* clean Si(001)-(2×1) under −3.0% biaxial strain, reaction Ge (adatom) + Si (top layer) → Ge (top layer) + Si (adatom) (an adatom's exchange into the top layer), cell cross-section 2.22 nm² parallel to the surface: r²SCAN+rVV10 zero-point energy correction to the reaction energy 0.00 eV
* the reaction Al(CH3CH(CH2)CH3)2(Cp)* → Al(CH3CH(CH2)CH3)(Cp)* + CH3CH(CH2)CH3* on Al-terminated Al3Ti(110): rev-vdW-DF2 (remark: this method puts whole depositions too far uphill) reaction energy for separately adsorbed reactants and products -0.75 eV
* monoclinic ZrO2 (P21/c), Mo on Zr's site, net spin 0 μB at charge +2 and 1 μB at charge +1: r2SCAN meta-GGA (remark: the host also self-traps holes; such energies were too low in their lab check) vertical photoluminescence energy for hole capture at charge +1 0.81 eV, optical ionization energy (vertical) for hole detrapping from charge +2 2.46 eV
* aqueous cleavage of the Si-H bond of SiH-H on an edge of a ten-atom cage cut from silicon and capped with H, as on a (100) face (a cluster model of silicon) by OH⁻, 3 additional explicit H₂O, etchant at 1 mol L⁻¹, associative reaction path: LC-ωPBE-D3(BJ)/SMD//B3LYP-D4 (remark: this method missed its lab check) reactant-complex free energy at 25 °C, referenced to the free reactants 30.1 kJ mol⁻¹, free energy of the Si–O bond-forming transition state TS1 relative to the isolated reactants at 25 °C 59.1 kJ mol⁻¹, G_rel of the 1st intermediate (adduct, T = 25 °C, referenced to separated reactants) 42.4 kJ mol⁻¹, G(TS2) − G(separated reactants) for the Si–H bond-breaking step at 25 °C 73.9 kJ mol⁻¹, G_rel of intermediate 2 after bond scission and attachment of a new group to the center (25 °C, reference: separated reactants) 56.8 kJ mol⁻¹, Gibbs free energy of the product complex relative to the separated reactants at 25 °C -55.6 kJ mol⁻¹
* intermediate in the aqueous oxidation of the Si-Si bond of Si(OSiH3)(SiH3)(OH)-SiH3 (a cluster model of silicon with oxygen) by peracetic acid, 3 further explicit waters, etchant at 1 mol/L, multistep oxidation; at this point: adduct: B3LYP-D4/C-PCM Si-Si bond distance (bond to the leaving group) 2.358 Å
* amorphous HfO2 with 6.7×10¹⁴ OH/cm², reaction HfCp2Me2 → Hf(C5H5)2Me* + Me* (HfCp2Me2 = bis(cyclopentadienyl)dimethylhafnium), 1.19 nm² periodic slab, gas held at 10 Pa: transition-state theory on optB88-vdW//r²SCAN+rVV10 (remark: r2SCAN+rVV10 missed its lab check on sticking probabilities; a lower path may exist; one patch of a glass that a learned potential made; with estimated vibrations) log10 of the rate constant from the adsorbed state in s⁻¹ at 250 °C -2.3
* the gas-phase dissociative electron attachment e⁻ + SiPh(OMe)2 → SiPh(OMe) + OCH3⁻: B2GP-PLYP-D3(BJ)//ωB97X-D3(BJ) (remark: not checked against measurements) reaction threshold energy from thermochemistry at 0 K 1.76 eV
* InGaZnO4 (P2/m), F(O)–F(i), Ga and Zn ordered in rows, charge +1, spin 1/2, on the O site with 2 Ga and 2 Zn at a mean 1.99 Å, about C1 symmetry, nucleus: In with 6 O at 2.16 to 2.23 Å, 5.15 Å from the atom with the most spin: r²SCAN on HSE06 geometries (remark: the isotropic part lacks core polarization) A_iso(¹¹⁵In) -9.78 MHz, b(¹¹⁵In) (A∥ = a + 2b) -0.18 MHz
* the reaction Co(CO)4(g) + SiH3CH3(g) → CoSi(s) + 4 CO(g) + 3/2 H2(g) + CH3(g): r²SCAN+rVV10//rev-vdW-DF2 (remark: this method missed its lab check, putting depositions too far uphill) electronic contribution to the reaction energy 3.34 eV, Gibbs free energy of reaction at 200 °C and 1 bar partial pressure of each gas 0.29 eV, Gibbs free energy of reaction at 300 °C and 1 bar partial pressure of each gas -0.28 eV, Gibbs free energy of reaction at 400 °C and 1 bar partial pressure of each gas -0.84 eV
* isolated S⁰–Ge⁰ atom pair, lowest electronic state found, relative to the separated-atom limit: scalar-relativistic LDA (remark: not checked against measurements) interaction energy at a separation of 1.8 Å -6.054 eV
* Sn(NMe2)4 adsorbed on hydroxylated anatase TiO2(001), with 4.7 terminal OH per nm², undissociated, 0.78 molecules/nm²: r²SCAN+rVV10 (remark: not checked against measurements; the real surface's reconstruction is left out) E_ads (negative for stable adsorption) -1.79 eV
* β-Mn-type Mo3Re2C, r2SCAN-relaxed structure: HSE06 hybrid DFT specific Sharvin conductance, (001) plane 0.394 ×10¹⁵ S/m², specific Sharvin conductance, (110) plane 0.368 ×10¹⁵ S/m², specific Sharvin conductance, (111) plane 0.370 ×10¹⁵ S/m²
* individual Ti atom on the (110) surface of Mo: transition-state theory on r²SCAN+rVV10 (remark: this method missed its lab check on barriers) site-to-site jump frequency per path along the easiest direction at 25 °C 1.8e+06 s⁻¹, site-to-site jump frequency per path along the easiest direction at 100 °C 3.2e+07 s⁻¹, site-to-site jump frequency per path along the easiest direction at 250 °C 8.5e+08 s⁻¹, site-to-site jump frequency per path along the easiest direction at 400 °C 5.3e+09 s⁻¹
* gas-phase reaction RuCl3 + SiH4 → RuHCl2 + SiH3Cl: PBE0-D3(BJ) size of the imaginary frequency along the reaction coordinate at the transition state 161 cm-1, RTS(Si-H) for bond breaking 2.660 Å, RTS(Ru-Cl) for bond breaking 2.396 Å, dTS(Ru-H), forming bond 1.567 Å, dTS(Cl-Si), forming bond 2.389 Å
* (101) surface of α-cristobalite SiO2 at a coverage of 4.9 NH2 nm⁻², reaction N-H* + HfCl4 → N-HfCl3* + HCl, 1.63 nm² periodic slab, gas held at 10 Pa: transition-state theory on ωB97M-V//r²SCAN+rVV10 (remark: r2SCAN+rVV10 missed its lab check on sticking probabilities; the slab has a lower form; the surface is metastable, as it has a lower form) Arrhenius activation energy of the surface reaction starting from the adsorbed state at 250 °C 1.19 eV, log10 of the rate constant from the adsorbed state in s⁻¹ at 250 °C 0.1, log10 of the reverse rate constant in s⁻¹ at 250 °C 10.6, log10 of the reactive sticking probability at 250 °C -0.9
* the gas-phase dissociation ZrCl(OH)3⁻ → ZrCl(OH)2 + OH⁻: ωB97M-V//ωB97X-D3(BJ) (remark: not checked against measurements; the ion is at best metastable; a dipole-bound anion wouldn't show in this basis) dissociation energy (T = 0 K) 3.65 eV
* reaction [Fe(C3H3O4)(H2O)5]²⁺ ⇌ [Fe(C3H2O4)(H2O)4]⁺ + H2O + H⁺ in aqueous solution, ligand, in any protonation state: malonate: PBE0-D3(BJ)/SMD//B3LYP-D4 with 12 explicit outer waters (remark: the same calculation in ωB97M-V/SMD missed its lab check; the method's mean absolute error on like measurements is 2.2 log units) −log₁₀ Ka (T = 25 °C) -3.6
* otherwise clean Si(001)-2×1, band of the Ge-Si stretch of SiH bonded to Ge and two Si (mixed with the motion of the slab's own bonds; one mode per cell) at the reacting site after the step SiH2* → SiH* + H* (bridging neighbouring atoms of two dimers in one row (Si and Ge)), 2.4 nm² cell: r²SCAN+rVV10 (remark: the product may have lower forms; less sure, as it couples to atoms that were held) relative contribution of the named vibration to the band 38 %
* HfO2 with the monoclinic P21/c structure, Er acceptors on 18.8% of the cation sublattice, O-site vacancies (4.69%) providing charge compensation, zero external stress, random alloy modelled by one Hf26Er6O61 SQS: r2SCAN meta-GGA mean static k value at fixed strain 16.9, lowest eigenvalue of the clamped static dielectric tensor 15.1, middle eigenvalue of the static dielectric tensor at fixed strain 17.4, maximum principal value of the clamped static dielectric tensor (constant strain) 18.4
* amorphous In-Ga-Zn oxide (In:Ga:Zn = 5:1:3), In atom (bonded to 6 O; 3.30 Å from the defect) at an O vacancy holding one H (charge +1; as H on metal; the missing O was bonded to 3 In and 1 Zn; nearest metals Zn at 1.6 Å, In at 2.1 Å, In at 2.6 Å, Zn at 3.0 Å and In at 3.0 Å): r2SCAN meta-GGA (remark: such values missed their lab check, which had only other elements; a learned potential made the glass) ¹¹⁵In C_Q -100 MHz, EFG tensor asymmetry 0.84
* CH3CH(CH3)OH* → CH3C(CH3)OH* + H* on Rh(111) precovered with 9.9 CO/nm², 1.01 nm² of surface per periodic cell: RPBE//rev-vdW-DF2 (remark: the barrier may be too low, as DFT didn't follow the whole path; the reactant is unbound in this method, so this means little) transition-state energy relative to the adsorbed reactant 1.00 eV
* tetragonal (P42/nmc) ZrO2 with Sm on 18.8% of the cation sites and compensating vacancies on 4.69% of the O sites, stress-free, one quasi-random Zr26Sm6O61 cell: HSE06 on r²SCAN+rVV10 geometries (remark: not checked against measurements; the polar phase is strongly distorted; the tetragonal cell is distorted, and is tetragonal only on average; nearer to cubic than to tetragonal; 4f levels left out) highest occupied energy level vs. that of the polar Pca2_1 polymorph, aligned on the anions 0.02 eV, conduction-band-minimum shift from the polar Pca21 phase's value, anion-aligned 0.32 eV
* clean (0001) surface of ruthenium, reaction Ru(dmbd)(CO)3 → C9H9O3Ru* + H* (by C-H scission; Ru(dmbd)(CO)3 = tricarbonyl(2,3-dimethylbutadiene)ruthenium) at a full inhibitor layer of butylphosphonic acid (bound by BuPO3H2 → PC4H10O3* + ½ H2; 5.7 per nm²), less one molecule per cell,, 1.57 nm² periodic slab, gas held at 10 Pa: transition-state theory on r²SCAN+rVV10 (remark: not checked against measurements; from a constrained structure, not a true saddle; the reference layer relaxed to a lower form; with estimated vibrations) log10 of the attempt frequency for reaction from the adsorbed state in s⁻¹ at 250 °C 11.7, log10 of the rate constant from the adsorbed state in s⁻¹ at 250 °C -22.3
* gas-phase reaction In(tBu)Cl2 → InCl2 + tBu: a collision-limit estimate on ωB97M(2)//PBE0-D3(BJ) (remark: not checked against measurements) upper bound on log10(k∞/s⁻¹) at 200 °C -5.7, upper bound on log10(k∞/s⁻¹) at 300 °C -1.3, upper bound on log10(k∞/s⁻¹) at 400 °C 1.8
* Au on W's site in free-standing monolayer 2H-WS2: HSE06 hybrid DFT (remark: such sites, shapes and spins missed their lab check) net spin magnetic moment (q = -1) 0.0 μ_B, shortest Au–S bond length, charge state -1 2.38 Å, Bader partial charge on the Au atom, cell charge -1 0.17 e, net spin magnetic moment (q = -2) 1 μ_B, shortest Au–S bond length, charge state -2 2.36 Å, Bader partial charge on the Au atom, cell charge -2 0.19 e
* hydroxylated α-Al2O3(0001), with 15.3 bridging OH per nm², band of the bend of CH bonded to two C and Hf (the 5th highest in wavenumber of 8 such; 2 modes per cell) at the reacting site after the step O-H* + Hf(MeCp)2Me(OMe) → O-Hf(MeCp)2(OMe)* + CH4, 1.4 nm² cell: rev-vdW-DF2 (remark: such values missed their lab check in r2SCAN+rVV10; the product may have lower forms) harmonic band position averaged over modes with intensities as weights 919 cm-1
* bixbyite In2O3, O(i)–O(i), charge +1, spin 1/2, about C1 symmetry, nucleus: In with 6 O at 2.13 to 2.24 Å, 4.89 Å from the atom with the most spin: DD-PBE0 on HSE06 geometries (remark: the isotropic part lacks core polarization) A_iso(¹¹⁵In) -3.60 MHz, b(¹¹⁵In) (A∥ = a + 2b) 0.52 MHz
* adsorbed Al(C2H5)(acac) on the mixed Al/Sc-terminated Al3Sc(111) surface, acac: acetylacetonate: rev-vdW-DF2 (remark: this method missed its lab check) ΔEf [Al(s), CH4(g), H2O(g), H2(g) reference] 3.59 eV
* HfO2/SiO2 doped with Al on (001)-oriented Si, Si atom (bonded to 3 Si at 2.35 to 2.37 Å; 0.0 Å from the defect's centre; 0.4 Å into the Si from the Si/SiO2 interface at the channel's lower face) at a Si dangling bond (backed by three Si) (charge -1; 0.4 Å into the Si from the Si/SiO2 interface at the channel's lower face) in a stack: r²SCAN ΔSCF on HSE06 geometries (remark: atoms' shifts narrowly missed their lab check; one small model of the interface; the frozen core made Si's shifts 12% too large in test molecules) defect-induced shift in the Si 2p binding energy of the same atom -1.44 eV
* YNi4B (P6/mmm), (11-20) top surface, current along [0001], single crystal with fully diffuse surfaces: r²SCAN + a Boltzmann size-effect model (remark: not checked against measurements; its bulk resistivity comes from a calculation that missed its lab check) line resistivity at 295 K (5 nm CD, aspect ratio 1) 17.8 micro-ohm cm, line resistivity at 295 K (10 nm CD, aspect ratio 1) 13.8 micro-ohm cm, line resistivity at 295 K (20 nm CD, aspect ratio 1) 11.7 micro-ohm cm
* Ti(cyclo[CCHCHCHCHCH]) adsorbed on N/Ti-terminated TiN(100): r²SCAN+rVV10//rev-vdW-DF2 (remark: the same calculation in rev-vdW-DF2 missed its lab check) E_form (ref. Ti(s), CH4(g), H2(g)) 7.73 eV
* gas-phase dissociation GeF4(NHMe2) → GeF4 + HNMe2: B2GP-PLYP-D3(BJ)//ωB97X-D3(BJ) (remark: not checked against measurements) bond dissociation energy (BDE) at 0 K 0.99 eV